{"formula": "amorphous In-Ga-Zn-O (In:Ga:Zn = 10:1:1)", "case": "O atom (bonded to 4 In; to 3 In without the defect; 3.18 Å from the defect) at an O vacancy (charge 0; the missing O was bonded to 2 In and 1 Ga; nearest metals Ga at 1.5 Å, In at 1.6 Å, In at 2.3 Å, In at 3.2 Å and In at 3.5 Å)", "xc": "r2SCAN", "remark": "not checked against measurements; a learned potential made the glass; with the core hole its sign may differ", "initial-state O 1s binding-energy shift (relative to its element's mean in the defect-free film) [eV]": 0.26, "initial-state O 1s binding-energy shift (relative to the same atom without the defect) [eV]": 0.42}
{"formula": "amorphous Ga-Zn oxide (Ga:Zn = 2:1)", "case": "O atom (bonded to 3 Ga and 1 Zn; 2.96 Å from the defect) at an O vacancy with one H 2.0 Å away (charge -1; as H on metal; the missing O was bonded to 2 Ga and 2 Zn; the metals nearest to the vacant site are Ga at 1.5 Å, Zn at 1.6 Å, Ga at 2.0 Å, Zn at 2.7 Å and Zn at 2.8 Å)", "xc": "r2SCAN", "remark": "not checked against measurements; a learned potential made the glass; metals trap two of the electrons; without the cell's charged background, about 0.2 eV higher per unit of positive charge; with the core hole its sign may differ", "initial-state O 1s binding-energy shift (relative to its element's mean in the defect-free film) [eV]": 0.01, "initial-state O 1s binding-energy shift (relative to the same atom without the defect) [eV]": -0.21}
{"formula": "amorphous In-Ga-Zn-O (In:Ga:Zn = 4:1:1)", "case": "O atom (neighbours In at 2.19 Å (which has 6 O), In at 2.21 Å (4 O), In at 2.23 Å (6 O), In at 2.23 Å (6 O); 2.85 Å from the defect) at interstitial H (charge -1; as H on metal; nearest metals In at 1.8 Å, In at 3.1 Å, In at 3.4 Å, In at 3.5 Å and In at 3.5 Å)", "xc": "r2SCAN", "remark": "not checked against measurements; a learned potential made the glass; usually not the lowest form at this charge; without the cell's charged background, about 0.2 eV higher per unit of positive charge; with the core hole its sign may differ", "initial-state O 1s binding-energy shift (relative to its element's mean in the defect-free film) [eV]": -0.27, "initial-state O 1s binding-energy shift (relative to the same atom without the defect) [eV]": -0.22}
{"formula": "amorphous In-Ga-O with In:Ga = 1:1", "case": "O atom (bonded to 2 In and 1 Ga; 3.09 Å from the defect) at an O vacancy (charge +2; the missing O was bonded to 3 In; nearest metals In at 2.7 Å, In at 2.7 Å, Ga at 2.8 Å, In at 2.9 Å and In at 3.2 Å)", "xc": "r2SCAN", "remark": "not checked against measurements; a learned potential made the glass; without the cell's charged background, about 0.2 eV higher per unit of positive charge; with the core hole its sign may differ", "initial-state O 1s binding-energy shift (relative to its element's mean in the defect-free film) [eV]": 0.08, "initial-state O 1s binding-energy shift (relative to the same atom without the defect) [eV]": 0.25}
{"formula": "amorphous In-Ga-Zn-O (In:Ga:Zn = 3:1:1)", "case": "O atom (neighbours In at 2.09 Å (which has 5 O), In at 2.14 Å (5 O), Zn at 2.21 Å (4 O), In at 2.21 Å (5 O); 2.48 Å from the defect) at an O vacancy with one H 2.9 Å away (charge -1; as H on metal; the missing O was bonded to 2 In, 1 Ga and 1 Zn; the metals nearest to the vacant site are Ga at 1.4 Å, In at 2.0 Å, In at 2.2 Å, Zn at 2.4 Å and Ga at 3.2 Å)", "xc": "r2SCAN", "remark": "not checked against measurements; a learned potential made the glass; the structure isn't a minimum in HSE06; it may ionize in a larger cell; metals trap two of the electrons, and in HSE06 such forms are almost never as stable as charge +1; without the cell's charged background, about 0.2 eV higher per unit of positive charge; with the core hole its sign may differ", "initial-state O 1s binding-energy shift (relative to its element's mean in the defect-free film) [eV]": -0.01, "initial-state O 1s binding-energy shift (relative to the same atom without the defect) [eV]": -0.42}
{"formula": "amorphous Ga-Zn-O with Ga:Zn = 1:1", "case": "O atom (bonded to 2 Ga and 1 Zn; 2.97 Å from the defect) at interstitial H (charge -1; as a hydroxyl; nearest metals Zn at 2.5 Å, Ga at 2.5 Å, Zn at 2.5 Å, Ga at 2.6 Å and Ga at 3.0 Å)", "xc": "r2SCAN", "remark": "not checked against measurements; a learned potential made the glass; metals trap two of the electrons; includes a lasting rearrangement of the glass; without the cell's charged background, about 0.2 eV higher per unit of positive charge; with the core hole its sign may differ", "initial-state O 1s binding-energy shift (relative to its element's mean in the defect-free film) [eV]": 0.07, "initial-state O 1s binding-energy shift (relative to the same atom without the defect) [eV]": 0.14}
{"formula": "amorphous In-Ga-Zn-O (In:Ga:Zn = 1:3:6)", "case": "O atom (bonded to 1 In, 1 Ga and 2 Zn; 3.12 Å from the defect) at an O vacancy holding one H (charge +1; as H on metal; the missing O was bonded to 3 In and 1 Zn; nearest metals In at 2.2 Å, In at 2.5 Å, Zn at 2.5 Å, In at 2.5 Å and In at 3.0 Å)", "xc": "r2SCAN", "remark": "not checked against measurements; a learned potential made the glass; without the cell's charged background, about 0.2 eV higher per unit of positive charge; with the core hole its sign may differ", "initial-state O 1s binding-energy shift (relative to its element's mean in the defect-free film) [eV]": 0.24, "initial-state O 1s binding-energy shift (relative to the same atom without the defect) [eV]": 0.20}
{"formula": "amorphous In-Ga-O with In:Ga = 1:5", "case": "O atom (bonded to 3 Ga; 3.31 Å from the defect) at an O vacancy with one H 3.0 Å away (charge -1; as H on metal; the missing O was bonded to 3 Ga; the metals nearest to the vacant site are Ga at 1.4 Å, Ga at 1.7 Å, Ga at 2.2 Å, Ga at 3.5 Å and Ga at 3.5 Å)", "xc": "r2SCAN", "remark": "not checked against measurements; a learned potential made the glass; metals trap two of the electrons, and in HSE06 such forms are almost never as stable as charge +1; includes a lasting rearrangement of the glass; without the cell's charged background, about 0.2 eV higher per unit of positive charge; with the core hole its sign may differ", "initial-state O 1s binding-energy shift (relative to its element's mean in the defect-free film) [eV]": 0.21, "initial-state O 1s binding-energy shift (relative to the same atom without the defect) [eV]": -0.07}
{"formula": "amorphous In-Zn-O with In:Zn = 5:1", "case": "O atom (bonded to 4 In; 3.61 Å from the defect) at an O vacancy (charge +2; the missing O was bonded to 3 In; nearest metals In at 2.5 Å, In at 2.6 Å, In at 2.6 Å, In at 3.4 Å and In at 3.4 Å)", "xc": "r2SCAN", "remark": "not checked against measurements; a learned potential made the glass; without the cell's charged background, about 0.2 eV higher per unit of positive charge; with the core hole its sign may differ", "initial-state O 1s binding-energy shift (relative to its element's mean in the defect-free film) [eV]": 0.59, "initial-state O 1s binding-energy shift (relative to the same atom without the defect) [eV]": 0.41}
{"formula": "amorphous In-Ga-Zn oxide (In:Ga:Zn = 1:4:1)", "case": "O atom (bonded to 3 Ga; 2.88 Å from the defect) at an O vacancy holding one H (charge +1; as H on metal; the missing O was bonded to 3 Ga; nearest metals Ga at 1.7 Å, Ga at 1.9 Å, Ga at 2.4 Å, Ga at 3.6 Å and Ga at 3.8 Å)", "xc": "r2SCAN", "remark": "not checked against measurements; a learned potential made the glass; without the cell's charged background, about 0.2 eV higher per unit of positive charge; with the core hole its sign may differ", "initial-state O 1s binding-energy shift (relative to its element's mean in the defect-free film) [eV]": 0.27, "initial-state O 1s binding-energy shift (relative to the same atom without the defect) [eV]": 0.17}
{"formula": "amorphous In-Ga-O with In:Ga = 2:1", "case": "O atom (bonded to 2 In and 2 Ga; to 1 In and 2 Ga without the defect; 3.64 Å from the defect) at interstitial H (charge -1; as a hydroxyl; nearest metals Ga at 2.4 Å, In at 2.7 Å, In at 2.8 Å, Ga at 2.8 Å and In at 3.0 Å)", "xc": "r2SCAN", "remark": "not checked against measurements; a learned potential made the glass; it may ionize in a larger cell; metals trap two of the electrons, and in HSE06 such forms are almost never as stable as charge +1; without the cell's charged background, about 0.2 eV higher per unit of positive charge; with the core hole its sign may differ", "initial-state O 1s binding-energy shift (relative to its element's mean in the defect-free film) [eV]": -0.05, "initial-state O 1s binding-energy shift (relative to the same atom without the defect) [eV]": -0.25}
{"formula": "amorphous Ga-Zn-O with Ga:Zn = 5:1", "case": "O atom (bonded to 2 Ga and 1 Zn; 2.85 Å from the defect) at an O vacancy (charge +2; the missing O was bonded to 3 Ga; nearest metals Ga at 2.1 Å, Ga at 2.6 Å, Ga at 2.7 Å, Ga at 2.9 Å and Ga at 3.8 Å)", "xc": "r2SCAN", "remark": "not checked against measurements; a learned potential made the glass; includes a lasting rearrangement of the glass; without the cell's charged background, about 0.2 eV higher per unit of positive charge; with the core hole its sign may differ", "initial-state O 1s binding-energy shift (relative to its element's mean in the defect-free film) [eV]": -0.45, "initial-state O 1s binding-energy shift (relative to the same atom without the defect) [eV]": -0.06}
{"formula": "amorphous Ga-Zn-O with Ga:Zn = 1:5", "case": "O atom (bonded to 1 Ga and 3 Zn; 3.21 Å from the defect) at an O vacancy (charge +2; the missing O was bonded to 1 Ga and 2 Zn; nearest metals Zn at 2.0 Å, Zn at 2.7 Å, Ga at 2.7 Å, Zn at 2.8 Å and Zn at 3.0 Å)", "xc": "r2SCAN", "remark": "not checked against measurements; a learned potential made the glass; includes a lasting rearrangement of the glass; without the cell's charged background, about 0.2 eV higher per unit of positive charge; with the core hole its sign may differ", "initial-state O 1s binding-energy shift (relative to its element's mean in the defect-free film) [eV]": 0.06, "initial-state O 1s binding-energy shift (relative to the same atom without the defect) [eV]": 0.12}
{"formula": "amorphous In-Ga-Zn-O (In:Ga:Zn = 2:1:3)", "case": "O atom (bonded to 2 In and 2 Zn; 3.18 Å from the defect) at an O vacancy holding one H (charge +1; as H on metal; the missing O was bonded to 3 In and 1 Zn; nearest metals In at 2.0 Å, In at 2.1 Å, Zn at 2.5 Å, In at 2.6 Å and Zn at 3.2 Å)", "xc": "r2SCAN", "remark": "not checked against measurements; a learned potential made the glass; without the cell's charged background, about 0.2 eV higher per unit of positive charge; with the core hole its sign may differ", "initial-state O 1s binding-energy shift (relative to its element's mean in the defect-free film) [eV]": 0.06, "initial-state O 1s binding-energy shift (relative to the same atom without the defect) [eV]": 0.06}
{"formula": "amorphous In-Zn oxide (In:Zn = 1:1)", "case": "O atom (neighbours Zn at 1.93 Å (which has 4 O), Zn at 1.94 Å (3 O), Zn at 2.15 Å (4 O), In at 2.22 Å (5 O); 2.66 Å from the defect) at an O vacancy holding one H (charge +1; as H on metal; the missing O was bonded to 1 In and 3 Zn; nearest metals In at 1.8 Å, Zn at 2.1 Å, Zn at 2.3 Å, Zn at 3.1 Å and Zn at 3.3 Å)", "xc": "r2SCAN", "remark": "not checked against measurements; a learned potential made the glass; includes a lasting rearrangement of the glass; without the cell's charged background, about 0.2 eV higher per unit of positive charge; with the core hole its sign may differ", "initial-state O 1s binding-energy shift (relative to its element's mean in the defect-free film) [eV]": 0.15, "initial-state O 1s binding-energy shift (relative to the same atom without the defect) [eV]": 0.65}
{"formula": "amorphous In-Ga-Zn-O (In:Ga:Zn = 2:3:1)", "case": "O atom (bonded to 1 In and 2 Ga; 2.84 Å from the defect) at interstitial H (charge -1; as a hydroxyl; nearest metals Ga at 2.3 Å, Ga at 2.4 Å, In at 2.7 Å, In at 2.8 Å and In at 3.0 Å)", "xc": "r2SCAN", "remark": "not checked against measurements; a learned potential made the glass; metals trap two of the electrons, and in HSE06 such forms are almost never as stable as charge +1; includes a lasting rearrangement of the glass; without the cell's charged background, about 0.2 eV higher per unit of positive charge; with the core hole its sign may differ", "initial-state O 1s binding-energy shift (relative to its element's mean in the defect-free film) [eV]": 0.61, "initial-state O 1s binding-energy shift (relative to the same atom without the defect) [eV]": 0.26}
{"formula": "amorphous In-Zn-O with In:Zn = 1:3", "case": "O atom (bonded to 1 In and 2 Zn; 2.94 Å from the defect) at an O vacancy with one H 3.9 Å away (charge -1; as H on metal; the missing O was bonded to 1 In and 3 Zn; the metals nearest to the vacant site are Zn at 1.5 Å, Zn at 1.7 Å, Zn at 1.8 Å, Zn at 2.6 Å and Zn at 2.9 Å)", "xc": "r2SCAN", "remark": "not checked against measurements; a learned potential made the glass; metals trap two of the electrons, and in HSE06 such forms are almost never as stable as charge +1; without the cell's charged background, about 0.2 eV higher per unit of positive charge; with the core hole its sign may differ", "initial-state O 1s binding-energy shift (relative to its element's mean in the defect-free film) [eV]": -0.49, "initial-state O 1s binding-energy shift (relative to the same atom without the defect) [eV]": 0.04}
{"formula": "amorphous In-Ga-Zn oxide (In:Ga:Zn = 3:2:1)", "case": "O atom (bonded to 1 In and 2 Ga; 3.48 Å from the defect) at interstitial H (charge +1; as a hydroxyl; nearest metals Zn at 2.4 Å, In at 2.6 Å, Zn at 2.8 Å, Ga at 3.2 Å and Ga at 3.4 Å)", "xc": "r2SCAN", "remark": "not checked against measurements; a learned potential made the glass; without the cell's charged background, about 0.2 eV higher per unit of positive charge; with the core hole its sign may differ", "initial-state O 1s binding-energy shift (relative to its element's mean in the defect-free film) [eV]": 0.62, "initial-state O 1s binding-energy shift (relative to the same atom without the defect) [eV]": 0.18}
{"formula": "amorphous In-Ga-Zn-O (In:Ga:Zn = 2:1:2)", "case": "O atom (bonded to 2 In and 1 Zn; 3.73 Å from the defect) at interstitial H (charge -1; as a hydroxyl; nearest metals In at 2.6 Å, Zn at 2.6 Å, Zn at 2.6 Å, In at 2.7 Å and In at 2.8 Å)", "xc": "r2SCAN", "remark": "not checked against measurements; a learned potential made the glass; it may ionize in a larger cell; metals trap two of the electrons, and in HSE06 such forms are almost never as stable as charge +1; without the cell's charged background, about 0.2 eV higher per unit of positive charge; with the core hole its sign may differ", "initial-state O 1s binding-energy shift (relative to its element's mean in the defect-free film) [eV]": -0.36, "initial-state O 1s binding-energy shift (relative to the same atom without the defect) [eV]": -0.06}
{"formula": "amorphous In-Ga-O with In:Ga = 1:2", "case": "O atom (bonded to 4 Ga; to 3 Ga without the defect; 3.19 Å from the defect) at an O vacancy holding one H (charge -1; as H on metal; the missing O was bonded to 2 Ga; nearest metals Ga at 1.4 Å, Ga at 1.7 Å, Ga at 2.6 Å, In at 2.9 Å and In at 3.5 Å)", "xc": "r2SCAN", "remark": "not checked against measurements; a learned potential made the glass; metals trap two of the electrons, and in HSE06 such forms are almost never as stable as charge +1; without the cell's charged background, about 0.2 eV higher per unit of positive charge; with the core hole its sign may differ", "initial-state O 1s binding-energy shift (relative to its element's mean in the defect-free film) [eV]": -0.09, "initial-state O 1s binding-energy shift (relative to the same atom without the defect) [eV]": -0.24}
{"formula": "amorphous In-Ga-O with In:Ga = 3:1", "case": "O atom (bonded to 2 In and 1 Ga; 3.69 Å from the defect) at an O vacancy holding one H (charge -1; as H on metal; the missing O was bonded to 2 In and 2 Ga; nearest metals Ga at 1.8 Å, In at 2.3 Å, In at 2.6 Å, Ga at 3.4 Å and Ga at 3.5 Å)", "xc": "r2SCAN", "remark": "not checked against measurements; a learned potential made the glass; the structure isn't a minimum in HSE06; it may ionize in a larger cell; metals trap two of the electrons, and in HSE06 such forms are almost never as stable as charge +1; includes a lasting rearrangement of the glass; without the cell's charged background, about 0.2 eV higher per unit of positive charge; with the core hole its sign may differ", "initial-state O 1s binding-energy shift (relative to its element's mean in the defect-free film) [eV]": 0.20, "initial-state O 1s binding-energy shift (relative to the same atom without the defect) [eV]": 0.27}
{"formula": "amorphous In-Zn-O with In:Zn = 1:5", "case": "O atom (bonded to 4 Zn; 2.60 Å from the defect) at interstitial H (charge -1; as a hydroxyl; nearest metals Zn at 2.4 Å, Zn at 2.4 Å, Zn at 2.5 Å, Zn at 2.6 Å and Zn at 2.6 Å)", "xc": "r2SCAN", "remark": "not checked against measurements; a learned potential made the glass; it may ionize in a larger cell; metals trap two of the electrons, and in HSE06 such forms are almost never as stable as charge +1; includes a lasting rearrangement of the glass; without the cell's charged background, about 0.2 eV higher per unit of positive charge; with the core hole its sign may differ", "initial-state O 1s binding-energy shift (relative to its element's mean in the defect-free film) [eV]": 0.12, "initial-state O 1s binding-energy shift (relative to the same atom without the defect) [eV]": 0.19}
{"formula": "amorphous InGaZnO4 of low density (5.53 g/cm³)", "case": "O atom (bonded to 2 Ga and 1 Zn; 3.50 Å from the defect) at an O vacancy holding two H (charge 0; as two H on metals; the missing O was bonded to 3 In and 1 Ga; nearest metals Ga at 1.9 Å, In at 2.3 Å, In at 2.4 Å, In at 2.8 Å and Zn at 3.3 Å)", "xc": "r2SCAN", "remark": "not checked against measurements; a learned potential made the glass; includes a lasting rearrangement of the glass; with the core hole its sign may differ", "initial-state O 1s binding-energy shift (relative to its element's mean in the defect-free film) [eV]": 0.20, "initial-state O 1s binding-energy shift (relative to the same atom without the defect) [eV]": -0.07}
{"formula": "amorphous In-Zn-O with In:Zn = 1:2", "case": "O atom (bonded to 4 Zn; 3.02 Å from the defect) at an O vacancy with two H 4.3 Å away (charge 0; as two H on metals; the missing O was bonded to 4 In; the metals nearest to the vacant site are In at 2.2 Å, In at 2.7 Å, In at 2.7 Å, In at 2.9 Å and Zn at 3.0 Å)", "xc": "r2SCAN", "remark": "not checked against measurements; a learned potential made the glass; includes a lasting rearrangement of the glass; with the core hole its sign may differ", "initial-state O 1s binding-energy shift (relative to its element's mean in the defect-free film) [eV]": -0.04, "initial-state O 1s binding-energy shift (relative to the same atom without the defect) [eV]": -0.22}
{"formula": "amorphous In-Ga-Zn-O (In:Ga:Zn = 1:2:1)", "case": "O atom (bonded to 3 Ga and 1 Zn; 2.91 Å from the defect) at interstitial H (charge -1; as H on metal; nearest metals Ga at 1.5 Å, Ga at 2.6 Å, Ga at 2.8 Å, Ga at 3.4 Å and Zn at 3.4 Å)", "xc": "r2SCAN", "remark": "not checked against measurements; a learned potential made the glass; usually not the lowest form at this charge; includes a lasting rearrangement of the glass; without the cell's charged background, about 0.2 eV higher per unit of positive charge; with the core hole its sign may differ", "initial-state O 1s binding-energy shift (relative to its element's mean in the defect-free film) [eV]": 0.34, "initial-state O 1s binding-energy shift (relative to the same atom without the defect) [eV]": 0.01}
{"formula": "amorphous In-Ga-Zn oxide (In:Ga:Zn = 2:1:1)", "case": "O atom (bonded to 1 In, 1 Ga and 2 Zn; 3.03 Å from the defect) at an O vacancy holding one H (charge -1; as H on metal; the missing O was bonded to 3 In and 1 Zn; nearest metals In at 1.8 Å, In at 2.1 Å, Zn at 2.2 Å, In at 2.3 Å and Ga at 3.2 Å)", "xc": "r2SCAN", "remark": "not checked against measurements; a learned potential made the glass; it may ionize in a larger cell; metals trap two of the electrons, and in HSE06 such forms are almost never as stable as charge +1; without the cell's charged background, about 0.2 eV higher per unit of positive charge; with the core hole its sign may differ", "initial-state O 1s binding-energy shift (relative to its element's mean in the defect-free film) [eV]": 0.41, "initial-state O 1s binding-energy shift (relative to the same atom without the defect) [eV]": 0.25}
{"formula": "amorphous In-Ga-Zn-O (In:Ga:Zn = 1:1:4)", "case": "O atom (bonded to 1 Ga and 2 Zn; 3.15 Å from the defect) at an O vacancy with one H 4.2 Å away (charge -1; as H on metal; the missing O was bonded to 1 In and 3 Zn; the metals nearest to the vacant site are Ga at 1.5 Å, In at 1.8 Å, Zn at 2.5 Å, Zn at 2.6 Å and Zn at 3.3 Å)", "xc": "r2SCAN", "remark": "not checked against measurements; a learned potential made the glass; metals trap two of the electrons, and in HSE06 such forms are almost never as stable as charge +1; without the cell's charged background, about 0.2 eV higher per unit of positive charge; with the core hole its sign may differ", "initial-state O 1s binding-energy shift (relative to its element's mean in the defect-free film) [eV]": -0.27, "initial-state O 1s binding-energy shift (relative to the same atom without the defect) [eV]": 0.20}
{"formula": "amorphous In-Zn-O with In:Zn = 2:1", "case": "O atom (bonded to 2 In and 1 Zn; 3.24 Å from the defect) at an O vacancy holding two H (charge 0; as two H on metals; the missing O was bonded to 2 In and 2 Zn; nearest metals Zn at 2.1 Å, In at 2.3 Å, In at 2.5 Å, In at 3.0 Å and Zn at 3.3 Å)", "xc": "r2SCAN", "remark": "not checked against measurements; a learned potential made the glass; includes a lasting rearrangement of the glass; with the core hole its sign may differ", "initial-state O 1s binding-energy shift (relative to its element's mean in the defect-free film) [eV]": -0.17, "initial-state O 1s binding-energy shift (relative to the same atom without the defect) [eV]": 0.08}
{"formula": "am-Ga2O3", "case": "O atom (bonded to 3 Ga; 3.75 Å from the defect) at an O vacancy holding two H (charge +2; as one H on metal and a hydroxyl; the missing O was bonded to 3 Ga; nearest metals Ga at 1.7 Å, Ga at 2.1 Å, Ga at 2.9 Å, Ga at 3.3 Å and Ga at 3.4 Å)", "xc": "r2SCAN", "remark": "not checked against measurements; a learned potential made the glass; without the cell's charged background, about 0.2 eV higher per unit of positive charge; with the core hole its sign may differ", "initial-state O 1s binding-energy shift (relative to its element's mean in the defect-free film) [eV]": -0.28, "initial-state O 1s binding-energy shift (relative to the same atom without the defect) [eV]": 0.11}